Within r²SCAN, CsNa3Pa4O12 [No. 204] is found to have a mean electron mass of 6.40 m_e.